- bare β-Si3N4 (0001) surface, C atom (bonded to 2 H, N and C; C-N 1.46 Å, C-C 1.53 Å; one of 3 alike) of intact adsorbed Zr(NEtMe)4, surface coverage 0.67 nm⁻²: r²SCAN+rVV10 (remark: the surface is metastable, as it has a lower form; partly dissociated, with a bond stretched by over 18%) distance from C to its nearest bonded H neighbour 1.08 Å, distance from C to its farthest bonded H neighbor 1.11 Å, z coordinate relative to the highest non-hydrogen atom of the slab without adsorbate 4.3 Å
- chlorinated α-Al2O3(0001), with 5.1 terminal Cl and 5.1 bridging OH per nm², C atom (in C9H21O3Ti; bonded to 3 H and C; one of 6 alike) of the adsorbed product of the step O-H* + Ti(OiPr)4 → O-Ti(OiPr)3* + iPrOH, coverage 0.73 per nm²: r²SCAN+rVV10 (remark: the product may have lower forms) distance from C to its nearest bonded H neighbour 1.08 Å, distance from C to its farthest bonded H neighbor 1.09 Å, bond length d(C-C) 1.50 Å, z coordinate relative to the highest non-hydrogen atom of the slab without adsorbate 1.6 Å
- chlorine-passivated Si0.5Ge0.5(100)-2×1 surface (one Cl on each dimer atom), C atom (in C2H5; bonded to 2 H and C, and to Si of the surface) of reacted AlEt3 (split into C4H10AlCl (with Cl from the slab, with no bond to the surface) and C2H5 (on Si)), surface coverage 0.82 nm⁻²: r²SCAN+rVV10 (remark: one random arrangement of the alloy; other products may be lower) distance from C to its nearest bonded H neighbour 1.09 Å, distance from C to its farthest bonded H neighbor 1.10 Å, bond length d(C-C) 1.52 Å, C–Si bond length to the surface 1.87 Å, z coordinate relative to the highest non-hydrogen atom of the slab without adsorbate -0.2 Å
- clean Ge(100)-p(2×2) with buckled dimers, C atom (in C4H10Ga; bonded to 3 H and C; one of 2 alike) of reacted GaEt3 (split into C4H10Ga (on Ge) and C2H5 (on Ge)), surface coverage 0.78 nm⁻²: r²SCAN+rVV10 (remark: other products may be lower) distance from C to its nearest bonded H neighbour 1.09 Å, distance from C to its farthest bonded H neighbor 1.10 Å, bond length d(C-C) 1.52 Å, z coordinate relative to the highest non-hydrogen atom of the slab without adsorbate 2.9 Å
- hydroxylated (111) surface of bixbyite-type In2O3 with a bridging OH coverage of 3.4 nm⁻², C atom (in C4H10Ga; bonded to 2 H, C and Ga; C-C 1.53 Å, C-Ga 1.97 Å) of the adsorbed product of the step O-H* + GaEt3 → O-GaEt2* + C2H6, surface coverage 0.56 nm⁻²: r²SCAN+rVV10 (remark: the product may have lower forms) distance from C to its nearest bonded H neighbour 1.09 Å, distance from C to its farthest bonded H neighbor 1.10 Å, z coordinate relative to the highest non-hydrogen atom of the slab without adsorbate 2.0 Å
- clean (0001) surface of cobalt, C atom (in C2H5; bonded to 3 H and C) of the adsorbed product of the step ZnEt* → Zn* + Et* (earlier: ZnEt2 dissociates at its bond to Et), surface coverage 1.19 nm⁻²: r²SCAN+rVV10 (remark: the product may have lower forms) distance from C to its nearest bonded H neighbour 1.09 Å, distance from C to its farthest bonded H neighbor 1.10 Å, bond length d(C-C) 1.54 Å, z coordinate relative to the highest non-hydrogen atom of the slab without adsorbate 2.8 Å
- hydroxylated m-ZrO2(-111) at a bridging OH coverage of 4.5 nm⁻², C atom (bonded to 3 H and Hf) of intact adsorbed Hf(MeCp)2Me(OMe), surface coverage 0.75 nm⁻²: r²SCAN+rVV10 distance from C to its nearest bonded H neighbour 1.09 Å, distance from C to its farthest bonded H neighbor 1.10 Å, internuclear distance of the carbon-hafnium bond 2.30 Å, z coordinate relative to the highest non-hydrogen atom of the slab without adsorbate 1.5 Å
- clean (111) surface of Cu2O, C atom (bonded to 2 H and 2 C; one of 2 alike) of intact adsorbed Ru(EtCp)2, surface coverage 0.81 nm⁻²: r²SCAN+rVV10 (remark: another termination may be more stable; the surface is metastable, as it has a lower form) distance from C to its nearest bonded H neighbour 1.09 Å, distance from C to its farthest bonded H neighbor 1.10 Å, length of the shortest carbon–carbon bond 1.50 Å, largest bonded C–C distance 1.52 Å, z coordinate relative to the highest non-hydrogen atom of the slab without adsorbate 2.4 Å
- OH-terminated GaN(0001) with H2O replacing OH on one in four of the top Ga atoms, C atom (in C2H5Zn; bonded to 3 H and C) of the adsorbed product of the step O-H* + ZnEt2 → O-ZnEt* + C2H6, surface coverage 0.95 nm⁻²: r²SCAN+rVV10 (remark: the slab has an unscreened polarization field; the surface is metastable, as it has a lower form; the product may have lower forms) distance from C to its nearest bonded H neighbour 1.09 Å, distance from C to its farthest bonded H neighbor 1.10 Å, bond length d(C-C) 1.53 Å, z coordinate relative to the highest non-hydrogen atom of the slab without adsorbate 3.4 Å
- clean (111) surface of copper, C atom (bonded to 3 H and O; C-O 1.42 Å; one of 2 alike) of intact adsorbed Al(OMe)3, surface coverage 1.14 nm⁻²: r²SCAN+rVV10 distance from C to its nearest bonded H neighbour 1.09 Å, distance from C to its farthest bonded H neighbor 1.10 Å, z coordinate relative to the highest non-hydrogen atom of the slab without adsorbate 3.0 Å
- hydroxylated monoclinic HfO2(-111), with 2.3 terminal OH and 2.3 bridging OH per nm², C atom (in C2H6Al; bonded to 3 H and Al, and to Hf of the surface) of the adsorbed product of the step O-H* + AlMe3 → O-AlMe2* + CH4, coverage 0.76 per nm²: r²SCAN+rVV10 (remark: the product may have lower forms) distance from C to its nearest bonded H neighbour 1.09 Å, distance from C to its farthest bonded H neighbor 1.10 Å, internuclear distance of the carbon-aluminum bond 2.02 Å, C–Hf bond length to the surface 2.85 Å, z coordinate relative to the highest non-hydrogen atom of the slab without adsorbate 1.2 Å
- clean (111) surface of platinum, C atom (in C3H9Si; bonded to 3 H and Si; one of 3 alike) of reacted SiHMe3 (split into C3H9Si (on Pt) and H (on Pt)), surface coverage 0.94 nm⁻²: r²SCAN+rVV10 (remark: other products may be lower) distance from C to its nearest bonded H neighbour 1.09 Å, distance from C to its farthest bonded H neighbor 1.10 Å, internuclear distance of the carbon-silicon bond 1.87 Å, z coordinate relative to the highest non-hydrogen atom of the slab without adsorbate 3.3 Å